With RPBE//rev-vdW-DF2, we obtain for OC(O)CC(O)O* → CC(O)O* + CO$_{2}$* on Pt(111) (remark: not checked against measurements) a ΔE$_{r}$ (each adsorbed species calculated separately) of -1.36 eV.

With RPBE//rev-vdW-DF2, we obtain for the reaction Al(acac)(CH3)* → Al(CH3)* + acac* on Al/Cu-terminated η2-CuAl(001) (axes b < c < a) (acac: acetylacetonate) (remark: this method puts whole depositions too far uphill) a ΔE$_{r}$ (each adsorbed species calculated separately) of 0.67 eV.

Calculations on Co(tmeda)Cl$_{2}$* + SiCl$_{3}$* → Co(tmeda)Cl* + SiCl$_{4}$* over Co/Si-terminated CoSi$_{2}$(110) (tmeda: tetramethylethylenediamine) with RPBE//rev-vdW-DF2 (remark: this method puts whole depositions too far uphill) yield a ΔE$_{r}$ (each adsorbed species calculated separately) of -0.32 eV.

With r²SCAN+rVV10//rev-vdW-DF2, we obtain for the reaction Hf(CH3O)(MeCp)2(CH3)* → Hf(MeCp)2(CH3)* + CH3O* on Hf/N-terminated HfN(100) (remark: this method puts whole depositions too far uphill) a ΔE$_{r}$ (each adsorbed species calculated separately) of 0.18 eV.

With r²SCAN+rVV10//rev-vdW-DF2, we obtain for the dissociation of adsorbed SiI$_{2}$CH$_{3}$ into adsorbed CH$_{3}$ and SiI$_{2}$ on the Si-terminated Mo$_{5}$Si$_{3}$(110) surface (remark: not checked against measurements) a ΔE$_{r}$ (each adsorbed species calculated separately) of -0.27 eV.

With RPBE//rev-vdW-DF2, we obtain for the reaction Ni(EtCp)* + H* → Ni* + EtCpH* on Al-terminated Ni2Al3(10-11) (EtCpH: 1-ethylcyclopentadiene) (remark: this method puts whole depositions too far uphill) a ΔE$_{r}$ (each adsorbed species calculated separately) of 1.14 eV.

Calculations on SiH$_{3}$CH$_{3}$* → CH$_{3}$* + SiH$_{3}$* on Si-terminated NbSi$_{2}$(10$\bar{1}$2) with 13.7 preadsorbed Si atoms/nm² (surface cell area 1.53 nm²) with r²SCAN+rVV10//rev-vdW-DF2 (remark: not checked against measurements; the surface itself rearranges; the layer rearranges into a higher form than its reference, and a lower one may exist; the layer has a lower arrangement that the search missed) yield a ΔE$_{r}$ (each adsorbed species calculated separately) of -1.16 eV.

Calculations on the reaction O-H* + Hf(NEtMe)4 → O-Hf(NEtMe)3* + HNEtMe (first ligand exchange) on chlorinated α-Al2O3(0001), with 5.1 terminal Cl and 5.1 bridging OH per nm² (1.37 nm² cell) with rev-vdW-DF2//r²SCAN+rVV10 (remark: not checked against measurements; other bonds change too) yield a reaction energy after desorption of the gaseous product, relative to the separated reactants of 0.16 eV, an E$_{rxn}$ with the gaseous product still adsorbed, relative to the separated reactants of -0.37 eV and a desorption energy of the gas-phase product of 0.53 eV.